Q: What does rev-vdW-DF2 give for a neutral Bi vacancy (6-fold site) in Rh3Bi2S2 in R-3m (28-atom cell)?
A: The density of states within about 0.4 eV of the Fermi level is 0.574 states/eV per atom.

Q: What does optB88-vdW give for Hf2NbSe2Te4 in P3m1?
A: The density of states within about 0.4 eV of the Fermi level is 0.373 states/eV per atom.

Q: What does WC give for Ba3RuCu2O9 in P-3m1?
A: The density of states within about 0.4 eV of the Fermi level is 0.540 states/eV per atom, the spin polarisation near the Fermi level is 26.11 % and the largest spin moment on one atom is 0.667 μB.

Q: What does HSEsol give for copper substituting for palladium (Cu_Pd) in IrPdRh₆ in P4/mmm, No. 123 (1 out of 4)?
A: The density of states within about 0.4 eV of the Fermi level is 0.833 states/eV per atom.

Q: What does r2SCAN+rVV10 give for MoSe₈Ta₂W in P1, No. 1 (remark: doubtful: the cells may differ in a second way, such as a distortion that only some of them made, so their differences needn't come from the stated change)?
A: The density of states within about 0.4 eV of the Fermi level is 0.455 states/eV per atom.

Task: estimate the hybrid DFT (HSE06) result for Ga₃Ge₂IrMg₃ in P31m, No. 157.
Answer: density of states within about 0.4 eV of the Fermi level 0.283 states/eV per atom

Q: What does DFT (PBEsol) give for hafnium substituting for zirconium (Hf_Zr) (8-fold site) in AlCuNiZr in P6̄m2, No. 187 (1 out of 8)?
A: The density of states within about 0.4 eV of the Fermi level is 0.567 states/eV per atom.

Task: estimate the HISS result for cobalt substituting for iridium (Co_Ir) (4-fold site) in Ga₄Ir₃PdY₂ in C222, No. 21 (1 out of 9).
Answer: density of states within about 0.4 eV of the Fermi level 0.393 states/eV per atom

Task: estimate the DFT (PBEsol) result for molybdenum substituting for tantalum (Mo_Ta) (site 2 of 7) in ordered Ta₀.₉₃₇₅Nb₀.₀₆₂₅ in Cmmm, No. 65 (1 out of 45).
Answer: density of states within about 0.4 eV of the Fermi level 1.306 states/eV per atom

Task: estimate the r2SCAN+SOC result for Au₃Mg₂Y₃Zn in Cm, No. 8.
Answer: density of states within about 0.4 eV of the Fermi level 0.661 states/eV per atom

Q: What does DFT (r2SCAN) give for arsenic substituting for silicon (As_Si) in IrMoSi in Pnma, No. 62 (1 out of 8)?
A: The density of states within about 0.4 eV of the Fermi level is 0.661 states/eV per atom.

Task: estimate the hybrid DFT (HSE06) result for a neutral vacancy on the gold sublattice (V_Au) (site 3 of 4) in Au₅Ba₂Ge₃ in P4̄m2, No. 115 (periodic cell with 30 atoms).
Answer: density of states within about 0.4 eV of the Fermi level 0.321 states/eV per atom

Q: What does r2SCAN+SOC give for InNb₃ in P4/mmm, No. 123?
A: The density of states within about 0.4 eV of the Fermi level is 0.614 states/eV per atom.

Task: estimate the hybrid DFT (HSE06) result for platinum substituting for titanium (Pt_Ti) in InNTi₂ MAX phase (1 out of 16).
Answer: density of states within about 0.4 eV of the Fermi level 0.348 states/eV per atom

Q: What does hybrid DFT (HSE06) give for Co₄MoTi₅ in P4/mmm, No. 123?
A: The density of states within about 0.4 eV of the Fermi level is 0.700 states/eV per atom.

Task: estimate the DFT (r2SCAN) result for silicon substituting for germanium (Si_Ge) (site 1 of 3) in AlGe₄La₂Ni₃ in C222, No. 21 (1 out of 12).
Answer: density of states within about 0.4 eV of the Fermi level 0.401 states/eV per atom

Q: What does DFT (r2SCAN) give for arsenic substituting for germanium (As_Ge) (5-fold site) in CoGe₃Ni₄Y₂ in P4̄m2, No. 115 (1 out of 9)?
A: The density of states within about 0.4 eV of the Fermi level is 0.625 states/eV per atom, the spin polarisation near the Fermi level is -16.18 % and the largest spin moment on one atom is 1.985 μB.

Task: estimate the r2SCAN+SOC result for strontium at a substitutional site (Sr_Bi) in rhombohedral Bi (1 out of 32).
Answer: density of states within about 0.4 eV of the Fermi level 0.276 states/eV per atom

Task: estimate the hybrid DFT (HSE06) result for Mg substituting for In in LaAuZn2In in I-4m2 (1 in 5).
Answer: density of states within about 0.4 eV of the Fermi level 0.536 states/eV per atom

Q: What does GFN1-xTB (tight binding) give for tellurium substituting for phosphorus (Te_P) (site 1 of 2) in B₇N₅P₂ in R3m, No. 160 (with 16.7% tellurium)?
A: The density of states within about 0.4 eV of the Fermi level is 0.171 states/eV per atom.

Q: What does r2SCAN+SOC give for In₃Rh₂Sc₃ in P6̄2m, No. 189?
A: The density of states within about 0.4 eV of the Fermi level is 0.582 states/eV per atom.

Task: estimate the optPBE-vdW result for a neutral vacancy on the carbon sublattice (V_C) in C₂Hf₈N₃ in C2/m, No. 12 (periodic cell with 26 atoms).
Answer: density of states within about 0.4 eV of the Fermi level 0.490 states/eV per atom

Task: estimate the optB88-vdW result for a neutral H interstitial in RhCu7 in Fm-3m (32-atom cell).
Answer: density of states within about 0.4 eV of the Fermi level 0.417 states/eV per atom

Q: What does DFT (LDA) give for ZrMoSe3Te in P3m1?
A: The density of states within about 0.4 eV of the Fermi level is 0.442 states/eV per atom.